Calculated properties

## aminated monoclinic HfO2(001) surface with 3.8 NH2 and 3.8 OH groups per nm² (all in bridging sites), reaction C4H9S* + H* → BuSH at a full inhibitor layer of butanethiol (bound by BuSH + NH2* → C4H9S* + NH3; 3.8 per nm²), 1.06 nm² cell
transition-state theory on optB88-vdW//r2SCAN+rVV10 results
remark: r2SCAN+rVV10 missed its lab check on layers' densities and losses; a lower path may exist; the slab has a lower form
Arrhenius activation energy of the forward reaction at 250 °C: 0.81 eV
log10 of the forward reaction rate constant in s⁻¹, T = 250 °C: 5.8
log10 of the back-reaction rate constant in s⁻¹ at 250 °C: 7.8